First-principles data

Crystal; Symmetry; Case; Theory; Remark; Result
monoclinic Al7InN8; Cm, #8; Re_In center, an ordered alloy; DD-RSH-CAM; "spin-orbit coupling matters here, and is left out; less sure for a partly filled d or f shell"; "E(0/+1) - E_VBM 3.76 eV; E_CBM - E(0/+1) 1.45 eV; E(−1/0) - E_VBM 4.33 eV; E_CBM - E(−1/0) 0.89 eV"
β-Ga2O3; C2/m; Ti on Ga's site next to a vacancy of O, on the Ga site with 6 O neighbours at a mean 2.00 Å and the O site with 4 Ga neighbours at a mean 2.01 Å, net spin 1 μB at charge +2 and 0 μB at charge +1, in a metastable form at charge +1; DD-r2SCAN; "one charge is never the lowest (negative U); it has rearranged away from the named sites; the pair isn't bound at some charges"; "E(+1/+2) - E_VBM 3.63 eV; E_CBM - E(+1/+2) 1.91 eV"